Simulation summary

At the r2SCAN ΔSCF level, an O atom (bonded to 2 Hf at 2.04 to 2.25 Å and 2 Ru at 2.17 to 2.21 Å; 1.7 Å into the amorphous HfO2 from the electrode's outer plane) in a stack of amorphous HfO2 MIM capacitor with Ru(0001) electrodes (remark: atoms' shifts narrowly missed their lab check; one small model of the interface; the stack has a lower, rebuilt form; the shift's zero is unsure by a few tenths of an eV) shows an E_B − ⟨E_B⟩ for O 1s (average taken in amorphous HfO2, 3–5.5 Å from the metal) of -0.11 eV.

At the RPBE ΔSCF on r2SCAN+rVV10 geometries level, an O atom (bonded to C; one of 3 alike) of intact adsorbed Mo(CO)6 on bare Co(0001) (coverage 1.19 per nm²) (remark: not checked against measurements; at best metastable, as a reacted form is lower; a charge-transfer final state, so the main line may lie higher) shows a core-level shift (CLS) of O 1s, after addition of the surface's pre-adsorption work function, with respect to O bound to C in the free hexacarbonylmolybdenum(0) molecule of -2.42 eV.

According to HSE06 ΔSCF, an O atom (bonded to 2 Si at 1.61 to 1.62 Å with an angle of 135°; 3.0 Å from the defect's centre; 3.1 Å into the amorphous SiO2 from the interface) at an O vacancy with added 2 F (charge 0; 0.4 Å into the amorphous SiO2 from the interface) in a stack of SiO2 on (001) silicon (model 2) (remark: atoms' shifts narrowly missed their lab check; one small model of the interface) has an O 1s chemical shift from the average binding energy in the bulk-like region of the amorphous SiO2 in the absence of the defect of 0.18 eV.

According to HSE06 ΔSCF on r2SCAN geometries, substitutional As on the Ga site (AsGa) in beta-Ga2O3 (space group No. 12) (charge 0, on the Ga site with 6 O at 1.94 to 2.07 Å, atom: O with 3 Ga at 1.84 to 1.97 Å and 1 As at 2.38 Å, 2.4 Å from the defect) (remark: such values missed their lab check) has a ΔE_B(O 1s) relative to the same site in the perfect lattice of -0.54 eV and an O 1s core-level shift with respect to the site-averaged pristine bulk value of -0.44 eV.

According to HSE06 ΔSCF on r2SCAN+rVV10 geometries, an O atom (in CH4AlO; bonded to H and Al; accepting an H bond from O) of the adsorbed product of the step O-AlMe2* + H2O → O-AlMe(OH)* + CH4 (earlier: AlMe3 monomer binds at O-H and loses Me as CH4) on α-cristobalite SiO2(101) with 4.9 single silanols per nm² (coverage 0.61 per nm²) (remark: not checked against measurements; the product may have lower forms) has a ΔBE(O 1s) vs. gas-phase H2O (reference O bonded to 2 H) of -2.24 eV.

At the LAK ΔSCF on r2SCAN geometries level, an O atom (neighbours Ga at 1.81 Å (which has 3 O), Ga at 1.88 Å (5 O), In at 2.12 Å (5 O); 2.1 Å from the defect) at an O vacancy holding one H (charge -1; as H on metal; the missing O was bonded to 1 In, 2 Ga and 1 Zn; nearest metals Ga at 1.3 Å, In at 1.7 Å, Zn at 2.7 Å, Ga at 3.1 Å and Zn at 3.3 Å) in amorphous indium gallium zinc oxide with an atomic ratio of In:Ga:Zn = 2:1:3 (remark: not checked against measurements; a learned potential made the glass; metals trap two of the electrons, and in HSE06 such forms are almost never as stable as charge +1; without the cell's charged background, about 0.2 eV higher per unit of positive charge) shows an O 1s XPS binding energy shift vs. the mean over O atoms in the defect-free film of -0.20 eV.

According to r2SCAN ΔSCF, substitutional Al on the Ga site complexed with an interstitial H atom (Al_Ga–H_i) in InGaZnO4 (space group No. 10) (Ga and Zn ordered in rows, charge +1, atom: O with 1 H at 0.97 Å, 1 Al at 1.86 Å and 2 Zn at 2.11 to 2.12 Å, 1.0 Å from the defect) (remark: such values missed their lab check) has a ΔE_B(O 1s) relative to the same site in the perfect lattice of 2.38 eV, an O 1s core-level shift with respect to the site-averaged pristine bulk value of 2.45 eV, an initial-state term of ΔE_B(O 1s) (defective minus perfect crystal, same site) of 1.57 eV and a final-state contribution to the O 1s core-level shift relative to the same site in the perfect crystal of 0.81 eV.

According to PBEsol ΔSCF on HSE06 geometries, an O atom (bonded to 1 H at 1.01 Å, 1 Zn at 2.02 Å and 2 In at 2.12 to 2.41 Å; bonded to the added H; 6.6 Å into the amorphous In3GaZn2O8 from the interface) at Sn on In's site with added H (charge +2; 7.1 Å into the amorphous In3GaZn2O8 from the interface) in a stack of amorphous Al2O3 on amorphous In3GaZn2O8 (remark: atoms' shifts narrowly missed their lab check; one small model of the interface) has a ΔBE (O 1s, same atom, with defect minus without) of 2.11 eV, a ΔE_B^initial(O 1s) vs. the same atom without the defect of 1.57 eV and a core-hole screening contribution to the O 1s shift with respect to the same atom in the absence of the defect of 0.54 eV.

At the PBEsol ΔSCF on HSE06 geometries level, an O atom (bonded to 1 Hf at 2.00 Å and 3 La at 2.51 to 2.63 Å; 1.3 Å into the amorphous La2O3 from the interface) in a stack of amorphous La2O3 on amorphous HfO2 (remark: atoms' shifts narrowly missed their lab check; one small model of the interface) shows a ΔE_B(O 1s) referenced to the average line position inside the a-La2O3 layer of 0.60 eV, an O 1s BE shift due to initial-state effects, relative to the average BE inside the a-La2O3 layer of 0.51 eV and a total minus initial-state O 1s core-level shift (both relative to the mean line inside the amorphous La2O3) of 0.09 eV.

According to r2SCAN ΔSCF on HSE06 geometries, an O atom (bonded to 1 Ga at 1.82 Å, 1 Al at 1.82 Å and 1 In at 2.15 Å; 2.6 Å from the defect's centre; 0.2 Å into the amorphous Al2O3 from the interface) at an O vacancy with added N (charge -1; 2.6 Å into the amorphous Al2O3 from the interface) in a stack of amorphous Al2O3 on amorphous InGaZnO4 (remark: atoms' shifts narrowly missed their lab check; one small model of the interface; includes a wider rearrangement of the stack) has a ΔBE (O 1s, same atom, with defect minus without) of -0.12 eV.

According to PBEsol ΔSCF on r2SCAN+rVV10 geometries, an O atom (bonded to 2 O) of intact adsorbed O3 on (2×2)-O/Ru(0001) (0.25 ML, hcp hollow) (coverage 0.99 per nm²) (remark: not checked against measurements; at best metastable, as a reacted form is lower) has a core-level O 1s binding-energy shift (relative to O bonded to 2 O in gaseous O3, after adding the adsorbate-free surface's work function) of -9.56 eV.

At the PBEsol ΔSCF on HSE06 geometries level, an O atom (bonded to 1 H at 1.04 Å, 1 C at 1.53 Å and 1 Si at 1.79 Å; bonded to the added H; 0.3 Å into the amorphous SiO2 from the interface) at interstitial H (charge +1; 0.5 Å into the amorphous SiO2 from the interface) in a stack of SiO2 on 4H-SiC(1-100) (remark: atoms' shifts narrowly missed their lab check; one small model of the interface) shows a ΔBE (O 1s, same atom, with defect minus without) of 2.78 eV, a ΔE_B^initial(O 1s) vs. the same atom without the defect of 2.69 eV and a core-hole screening contribution to the O 1s shift with respect to the same atom in the absence of the defect of 0.09 eV.

According to RPBE ΔSCF on r2SCAN+rVV10 geometries, an O atom (bonded to C, and to W of the surface) of intact adsorbed CO2 on clean W(110) (coverage 0.88 per nm²) (remark: not checked against measurements; at best metastable, as a reacted form is lower) has an O 1s binding energy shift relative to O bonded to C in gas-phase CO2 (work function of the adsorbate-free surface added) of -5.85 eV.

According to r2SCAN ΔSCF, an O atom (bonded to 3 Zr at 2.08 to 2.22 Å; 4.0 Å into the amorphous ZrO2 from the electrode's outer plane) in a stack of TiN(001)/a-ZrO2/TiN(001) MIM structure with 5.2 added oxygen atoms per nm² (remark: atoms' shifts narrowly missed their lab check; one small model of the interface; the shift's zero is unsure by a few tenths of an eV) has an E_B − ⟨E_B⟩ for O 1s (average taken in amorphous ZrO2, 3–5.5 Å from the metal) of -0.29 eV.

According to PBEsol ΔSCF on HSE06 geometries, an O atom (bonded to 1 Si at 1.62 Å and 1 Hf at 1.97 Å with an angle of 129°; 1.0 Å into the amorphous HfO2 from the SiO2/HfO2 interface nearest the channel's lower face) in a stack of Si(001)/nitrided SiO2/HfO2 stack (remark: atoms' shifts narrowly missed their lab check; one small model of the interface; a final state kept from drawing electrons into an empty level; includes this model's interface dipole) has a ΔE_B(O 1s) relative to the average inside the amorphous SiO2 on the upper channel face of -0.75 eV, an oxygen 1s chemical shift excluding final-state screening, referred to the average photoemission line inside the amorphous SiO2 on the upper surface of the channel of -0.26 eV and a final-state (FS) part of the oxygen 1s photoemission shift, measured from the average line inside the amorphous SiO2 atop the channel of -0.49 eV.

At the PBEsol ΔSCF on HSE06 geometries level, an O atom (bonded to 2 Zn at 2.02 to 2.04 Å and 2 Hf at 2.11 to 2.20 Å; 0.6 Å into the amorphous InGaZn4O7 from the interface) in a stack of a-HfO2-coated a-InGaZn4O7 (remark: atoms' shifts narrowly missed their lab check; one small model of the interface) shows a ΔE_B(O 1s) referenced to the average line position inside the a-InGaZn4O7 layer of -0.07 eV, an O 1s BE shift due to initial-state effects, relative to the average BE inside the a-InGaZn4O7 layer of -0.29 eV and a total minus initial-state O 1s core-level shift (both relative to the mean line inside the amorphous InGaZn4O7) of 0.22 eV.